DFT results

In experiments on BaCl2 (α, Pnma), the refractive index is 1.736. cubic BaCl2 (Fm-3m) was studied in DFT-PBEsol, where its mean electronic relative permittivity equals 3.046, its long-wavelength refractive index (mean over directions) equals 1.745 and its birefringence (extraordinary less ordinary index) equals 0.000.
Mg substituting for Ga (site 2 of 2) in ScGa2AlO6 (R3) (1 in 8) was studied in DFT-PBE, where its lattice constant a equals 5.084 Å, its lattice constant c equals 13.70 Å, its mean distance from the doped site to its 6 nearest neighbours equals 2.089 Å and its change in volume per atom equals 0.397 %.
A sheet of 1T'-MoTe2 (1L) was studied in DFT (LDA), where its density of states within about 0.2 eV of the Fermi level equals 0.264 states/eV per atom.
Y5In3O12 (P1, triclinic) was studied in DFT (LDA), where its theoretical band gap equals 3.03 eV.